Computed values

With HSE06 hybrid DFT, we obtain for Ba2Ti3O8 (C2/m) a calculated lowest direct bandgap of 4.36 eV and a calculated band gap with SOC of 4.32 eV.